Computed values

At the rev-vdW-DF2 level, a bilayer of α-In2Se3-type In2Te3 (fourfold side down) on α-In2Se3-type In2Te3 (fourfold side up) midway between AcBbA BaAcB and AcBbA CbBaC stacking (atomic planes listed from the bottom, A/B/C for anions and a/b/c for cations) (remark: not checked against measurements; sensitive to the choice of valence shells) shows an energy relative to AcBbA BaAcB stacking of 18.98 meV per unit cell and a d$_{int}$ (distance between the layers' facing atomic planes) of 3.397 Å.